Formula  Symmetry  System  Method  Remark  ²⁷Al isotropic hyperfine coupling constant [MHz]  ²⁷Al dipolar hyperfine coupling b (A∥ = a_iso + 2b) [MHz]
wurtzite AlN  P63mc  Hf–vacancy complex (HfAl–VAl), charge +1, spin 3/2, about Cs symmetry, nucleus: Al with 4 N at 1.87 to 1.88 Å, 1.88 Å from the atom with the most spin, mean of 2 alike  DD-PBE0 on HSE06 geometries  the ground state is unsure; the isotropic part lacks core polarization  -9.67  0.36
alpha-Al2O3  -  Cl–F complex (ClO–FO), charge -1, spin 1/2, about C1 symmetry, nucleus: Al with 5 O at 1.83 to 2.23 Å, 2.44 Å from the atom with the most spin  PBEsol on HSE06 geometries  this charge is never the stable one; the isotropic part lacks core polarization  766  24.4